Calculated properties

formula, symmetry, functional, remark, result
In₃GaAl₂As₆, P3m1, MACE-MPA-0 (machine-learned potential), -, second-order elastic constant C44 20.64 GPa; isotropic Poisson ratio (VRH) 0.318; empirically estimated Vickers hardness 3.617 GPa; longitudinal acoustic velocity (polycrystalline average) 4.325 km/s; S-wave velocity of the polycrystalline material 2.234 km/s; Debye temperature ΘD from the average sound velocity 249.9 K
YVN₂, R-3m, PET-OMAD-S (machine-learned potential), -, second-order elastic constant C44 170.7 GPa; isotropic Poisson ratio (VRH) 0.225; longitudinal acoustic velocity (polycrystalline average) 8.239 km/s; S-wave velocity of the polycrystalline material 4.905 km/s; Debye temperature ΘD from the average sound velocity 730.9 K
TaTiGe, P-62m, MACE-MPA-0 (machine-learned potential), -, second-order elastic constant C44 126.5 GPa; isotropic Poisson ratio (VRH) 0.287; longitudinal acoustic velocity (polycrystalline average) 5.601 km/s; S-wave velocity of the polycrystalline material 3.063 km/s; Debye temperature ΘD from the average sound velocity 402.7 K
MnHgSeTe, P3m1, PET-OMat-S (machine-learned potential), not the ground state, second-order elastic constant C44 10.80 GPa; isotropic Poisson ratio (VRH) 0.359; longitudinal acoustic velocity (polycrystalline average) 2.964 km/s; S-wave velocity of the polycrystalline material 1.392 km/s; Debye temperature ΘD from the average sound velocity 148.4 K
Ca2IrCuC, P4/mmm, PET-OMat-S (machine-learned potential), -, second-order elastic constant C44 19.71 GPa; isotropic Poisson ratio (VRH) 0.278; longitudinal acoustic velocity (polycrystalline average) 4.709 km/s; S-wave velocity of the polycrystalline material 2.613 km/s; Debye temperature ΘD from the average sound velocity 319.8 K
FeNi₅, P4/mmm, MACE-MPA-0 (machine-learned potential), -, second-order elastic constant C44 133.6 GPa; isotropic Poisson ratio (VRH) 0.304; longitudinal acoustic velocity (polycrystalline average) 6.092 km/s; S-wave velocity of the polycrystalline material 3.235 km/s; Debye temperature ΘD from the average sound velocity 482.4 K
SrPt2Hg3, P6/mmm, SevenNet-l3i5 (machine-learned potential), -, second-order elastic constant C44 27.85 GPa; isotropic Poisson ratio (VRH) 0.378; longitudinal acoustic velocity (polycrystalline average) 2.860 km/s; S-wave velocity of the polycrystalline material 1.265 km/s; Debye temperature ΘD from the average sound velocity 149.1 K
Al₄P₃As, I-42m, GFN1-xTB (tight binding), -, second-order elastic constant C44 47.88 GPa; isotropic Poisson ratio (VRH) 0.279; empirically estimated Vickers hardness 5.442 GPa; longitudinal acoustic velocity (polycrystalline average) 6.630 km/s; S-wave velocity of the polycrystalline material 3.673 km/s; Debye temperature ΘD from the average sound velocity 438.6 K